intermediate in the aqueous cleavage of the Si-H bond of Si(OH)2F-H by water, 3 further explicit waters, in pure water, associative path; at this point: adduct by ωB97M-V/SMD//B3LYP-D4 → Wiberg bond index (WBI) for the Si-H bond to the departing group 0.82, charge of the central Si in Knizia's intrinsic atomic orbital scheme 1.68 e, IAO charge on the leaving H -0.26 e
polar orthorhombic (Pca21) ZrO2 with Ge on 3.12% of the cation sites, stress-free, one quasi-random Zr31GeO64 cell, lowest unconstrained path found for polarization reversal in 32 formula units by HSE06 on r2SCAN+rVV10 geometries → calculated band gap Eg (at the transition state) 5.7 eV
clean Si(001)-2×1, strained by +1.5% in its plane, reaction Ga (adatom) + Si (top layer) → Ga (top layer) + Si (adatom) (an adatom's exchange into the top layer), 2.44 nm² cell by transition-state theory on HSE06-D3(BJ)//r2SCAN+rVV10 (remark: not checked against measurements; a bare dimer is flat rather than buckled in some state; its electronic state is in doubt; on this stretched face a flat dimer may be lower) → log10(k/s⁻¹) at 400 °C 3.5, log10(k/s⁻¹) at 600 °C 5.6, log10(k/s⁻¹) at 800 °C 7.0, log10(k/s⁻¹) at 1000 °C 7.9
CH3C(C)(CH2)NH2* dissociation to CH3C(C)CH2* + NH2* on β-Mo2N(001) (Mo/N termination) by harmonic transition-state theory on RPBE//rev-vdW-DF2 → log10 of the forward rate constant in s⁻¹ at 200 °C 5.1, log10 of the forward rate constant in s⁻¹ at 300 °C 6.8, log10 of the forward rate constant in s⁻¹ at 400 °C 8.0, log10 of the reverse rate coefficient in s⁻¹ per surface site at 300 °C, for unit coverages of the reacting species 1.8
gas-phase dissociative ionization e⁻ + RuEt → Ru⁺ + C2H5 + 2 e⁻ by PBE0-D3(BJ)//ωB97X-D3(BJ) (remark: not checked against measurements; a species has a lower, rearranged form; an atom's spin-orbit lowering may be too small) → thermodynamic threshold (T = 0 K) 9.36 eV
alpha-Al2O3 (R-3c, no. 167), Al interstitial, ground-state structure at each charge state q by r2SCAN (remark: not checked against measurements) → relaxation volume at charge +1, Fermi level at the top of the valence band 21.8 Å3, relaxation volume in charge state +1 with the Fermi level at the conduction band minimum 29.7 Å3, sensitivity of the defect formation energy to biaxial tensile strain in the (001) plane, charge state +1, electron chemical potential at the VBM -376 meV/%, formation energy change per unit tensile strain under [100] uniaxial stress, q = +1, EF at the valence band maximum -133 meV/%
an extra Ba atom in organosilicate glass (SiCOH) with CH2 as a quarter of its bridges, Fermi level at mid-gap by r2SCAN+rVV10 on r2SCAN geometries (remark: not checked against measurements; the glass is a bond-switching model) → most stable charge state 2 e
Si(111) bearing one H per top Si atom, following adsorption of 0.9 HCl per nm², removal of one surface atom as SiCl(g), 1.15 nm² surface cell by HSE06//r2SCAN+rVV10 (remark: not checked against measurements; a rebuilt layer, which a real surface needn't reach; an upper bound) → minimum removal energy over the sites sampled, any ligands coming from the surface 6.26 eV
second intermediate in the aqueous cleavage of the Zn-O bond of Zn(OH)(H2O)2-OZn(OH)(H2O)2 (a cluster model of an oxide of In, Ga, Zn or Sn, such as IGZO or ITO) by two HF, 3 further explicit waters, etchant at 1 mol/L, its parts already together, a path on which the metal first binds the new group; at this point: with the bond whole and a new group other than water on the metal by B3LYP-D4/C-PCM → d(Zn–O) for the bond to the leaving group 2.049 Å, new Zn–F bond length 1.891 Å, entering group–reaction centre–leaving group bond angle 112 °
Si2W (I4/mmm, no. 139), interstitial Mg atom by optB86b-vdW on r2SCAN geometries (remark: not checked against measurements; may not be converged with the cell's size; it pushes an atom of Si off its site) → Mg defect formation energy (reference: elemental bulk Mg) 6.39 eV
amorphous In-Ga-Zn oxide (In:Ga:Zn = 2:1:2), O atom (of a hydroxyl; neighbours Zn at 2.09 Å (which has 4 O), In at 2.19 Å (6 O), In at 2.20 Å (6 O); H at 0.998 Å; 1.0 Å from the defect) at interstitial H (charge +1; as a hydroxyl; nearest metals In at 2.6 Å, Zn at 2.7 Å, In at 2.7 Å, In at 2.7 Å and In at 2.8 Å) by LAK on r2SCAN geometries (remark: such values missed their lab check; a learned potential made the glass; the sign means little, as η is near 1) → ¹⁷O quadrupole coupling constant (C_Q) -4.83 MHz, asymmetry ηQ of the quadrupole coupling tensor 0.75
InGaZnO4 in a low-density amorphous state at 4.75 g/cm³, metal with a share of the trapped electrons at interstitial H (charge -1; with two electrons trapped on metals) by r2SCAN (remark: such values missed their lab check, which had only other elements; a learned potential made the glass; some sites may ionize in a larger cell; some sites include a lasting rearrangement of the glass; most sites are probably less stable than at charge +1) → average magnitude of C_Q = e²qQ/h for ¹¹⁵In over the 6 sites with In–O coordination number 4 278 MHz, average magnitude of C_Q = e²qQ/h for ¹¹⁵In over the 3 sites with In–O coordination number 5 234 MHz